Calculated properties

Q: What does vdW-DF2 give for Rb2Na2MgZn3As4 [Fmm2, no. 42]?
A: The volume per atom is 27.7 A^3/atom.

Task: estimate the r²SCAN result for Sc2GeTe [R3m, no. 160].
Answer: a-axis length 4.006 Å, unit cell dimension c 20.41 Å, density ρ 5.097 g/cm3 and average nearest-neighbor distance 2.794 Å

Task: estimate the HSE06 result for Rh5Ni [P4/mmm] (at 4 GPa).
Answer: lowest zone-center optical phonon frequency (negative if imaginary) 101.9 1/cm

Q: What does AM05 give for ZrAuCu4 [F-43m] (+1.6% biaxial strain in the (111) plane)?
A: The volume per atom is 13.8 A^3/atom.

Task: estimate the HSE06 result for δ-AuSn [P63/mmc].
Answer: electronic DOS in a window of about ±0.2 eV centered on the Fermi energy 0.304 states/eV per atom and avg. Fermi velocity v_F 12.62 10⁵ m/s

Q: What does PBE0 give for GaAlB2P4 [Pm, no. 6]?
A: The calculated smallest direct gap is 1.989 eV.

Q: What does r²SCAN give for Zn2SnSiN4 [I-4] (+2% biaxial strain in the (001) plane, other dimensions held)?
A: The average nearest-neighbor distance is 1.889 Å, the shortest Si nearest-neighbour distance is 1.772 Å and the first-shell Si bond distance (max.) is 1.772 Å.

Q: What does PBEsol give for HfZr3N [Pm-3m]?
A: The volume per atom is 18.2 A^3/atom.

Q: What does PBEsol give for Nb2Co3Ni3 [C222, no. 21]?
A: The NbCo3–NbNi3 mixing energy (I4/mmm endmembers as reference) is 17.51 meV per atom, the polycrystalline Poisson's ratio ν (Hill average) is 0.308, the longitudinal sound velocity v_l (polycrystalline) is 6.308 km s⁻¹, the polycrystalline transverse sound velocity is 3.324 km s⁻¹ and the Θ_D (elastic) is 485.6 K.

Q: What does GFN1-xTB (tight binding) give for In3BP4 [Pmm2, no. 25]?
A: The volume per atom is 22.4 A^3/atom.

Task: estimate the SevenNet-l3i5 (machine-learned potential) result for Ti2Ag5Au [Cmmm].
Answer: volume per atom 17.6 A^3/atom

Q: What does MS2 give for ScCu4Cd [F-43m, no. 216]?
A: The electronic DOS in a window of about ±0.2 eV centered on the Fermi energy is 0.488 states/eV per atom.

Q: What does PBEsol give for TiNi2P2 [P-3m1]?
A: The calculated E_g is 0.00 eV.

Task: estimate the PET-OMat-S (machine-learned potential) result for Sr3Ca3Pt3Ag2Au [C2, no. 5] (-1.2% biaxial strain parallel to (100)).
Answer: volume per atom 26.5 A^3/atom

Q: What does SevenNet-0 (machine-learned potential) give for BaRh3B2 [P6/mmm, no. 191] (+1% biaxial strain parallel to (0001))?
A: The elastic strain energy is 1.791 meV per atom and the average in-plane stress (tensile positive) is 1.974 GPa.

Q: What does LDA give for Ge2Si [I41/amd, no. 141] (+2% biaxial strain parallel to (110))?
A: The volume per atom is 21.9 A^3/atom.